- Hf4ZnN3 (space group P6_3/mmc, No. 194), neutral vacant Zn site: r2SCAN vacancy-induced Δμ_tot 0.00 Bohr magnetons
- ZrHfN (space group Pmn2_1, No. 31), neutral vacant N site: r2SCAN vacancy-induced Δμ_tot 0.00 Bohr magnetons
- Pb2Li2S3 (space group R-3m, No. 166), neutral vacant S site: r2SCAN+rVV10 vacancy-induced Δμ_tot 0.00 Bohr magnetons
- BiLa3Se6 (space group Cmc2_1, No. 36), neutral vacant Se site: r2SCAN+rVV10 vacancy-induced Δμ_tot 0.00 Bohr magnetons
- CoYB5O10 (space group P2_1/c, No. 14), neutral vacant O site: r2SCAN+U vacancy-induced Δμ_tot 0.00 Bohr magnetons
- cobalt sulfoantimonide (space group P2_13, No. 198), neutral vacant S site: r2SCAN vacancy-induced Δμ_tot 0.00 Bohr magnetons
- Li2ZnSe2 (space group P3m1), neutral Se vacancy: r2SCAN+rVV10 vacancy-induced Δμ_tot 0.00 Bohr magnetons
- Al2CuAgTe4 (space group I-4, No. 82), neutral vacant Cu site: r2SCAN+rVV10 vacancy-induced Δμ_tot 0.00 Bohr magnetons
- La3B2N3 (space group P2/m, No. 10), neutral vacant N site: r2SCAN vacancy-induced Δμ_tot 0.00 Bohr magnetons
- CdAlSbTe (space group Pmn21), neutral Te vacancy: r2SCAN+rVV10 vacancy-induced Δμ_tot 0.00 Bohr magnetons
- wallisite CuPbTlAs2S5, neutral vacant S site: r2SCAN vacancy-induced Δμ_tot 0.00 Bohr magnetons
- In5As3Se3 (space group Pmm2), neutral Se vacancy: r2SCAN vacancy-induced Δμ_tot 0.00 Bohr magnetons
- ScYSe3 (space group Pnma, No. 62), neutral vacant Sc site: r2SCAN vacancy-induced Δμ_tot 0.00 Bohr magnetons
- Fe2Ca2Ge2N (space group C2/m, No. 12), neutral vacant N site: r2SCAN vacancy-induced Δμ_tot 0.00 Bohr magnetons
- Zr4Sr4O11 (space group Pm, No. 6), neutral vacant O site: r2SCAN+rVV10 vacancy-induced Δμ_tot 0.00 Bohr magnetons
- Pt5Co (space group P4/mmm, No. 123), neutral vacant Co site: r2SCAN vacancy-induced Δμ_tot -3.05 Bohr magnetons
- In2Mg4N (space group I4_1/amd, No. 141), neutral vacant N site: r2SCAN vacancy-induced Δμ_tot 0.00 Bohr magnetons
- La5KSe8 (space group I-4, No. 82), neutral vacant La site: r2SCAN+rVV10 vacancy-induced Δμ_tot 1 Bohr magnetons
- Ir3Rh5 (space group P4/mmm, No. 123), neutral vacant Ir site: r2SCAN vacancy-induced Δμ_tot 0.00 Bohr magnetons
- Co3Mn2Si (space group Cmmm, No. 65), neutral vacant Co site: r2SCAN vacancy-induced Δμ_tot 1.34 Bohr magnetons
- Hg2TeS (space group I-42d), neutral Hg vacancy: r2SCAN+rVV10 vacancy-induced Δμ_tot 0.00 Bohr magnetons
- Ga8SbAs7 (space group F-43m), neutral Ga vacancy: r2SCAN vacancy-induced Δμ_tot 0.00 Bohr magnetons
- Ca2NiTeO6 (space group P21/c), neutral O vacancy: r2SCAN vacancy-induced Δμ_tot 0.00 Bohr magnetons
- Ge2SeS (space group P2_1/m, No. 11), neutral vacant S site: r2SCAN vacancy-induced Δμ_tot 0.00 Bohr magnetons